Simulation summary

Calculations on Tl3Cl2I (P-6m2) with MACE-MPA-0 (machine-learned potential) yield a volume of 38 A^3/atom.